First-principles data

When YSc5N6 in P4/mmm is calculated with PBE0, the calculated energy band gap is 1.53 eV. When Sn3SeO6 in P-1 ((001) plane strained biaxially by +1.6%, remaining dimensions unchanged) is calculated with rev-vdW-DF2, the calculated energy band gap is 1.64 eV. We ran optB88-vdW on ZrSiC2 in P63mc (-2.25% uniaxial strain along [0001], other dimensions held) and found that its calculated energy band gap is 0.92 eV. When RuMoSr2Ba2O8 in Amm2 ((001) plane strained biaxially by -2%) is calculated with GGA-PBE (remark: doubtful: the gap is so narrow that the bands may be crossed or inverted), the calculated energy band gap is 0.06 eV. We ran RPBE on Sn2GeC in I2_12_12_1 ((001) plane strained biaxially by +2.4%) and found that its calculated energy band gap is 0.00 eV. When Ge4N4OS in Cm is calculated with HSE06@PBE, the calculated energy band gap is 4.12 eV. When SnGe2Si5 in P3m1 ((0001) plane strained biaxially by +1.6%, remaining dimensions unchanged) is calculated with r²SCAN, the calculated energy band gap is 0.00 eV. When cubic Ti2C ((001) plane strained biaxially by +3%, remaining dimensions unchanged) is calculated with GGA-PBE, the calculated energy band gap is 0.00 eV.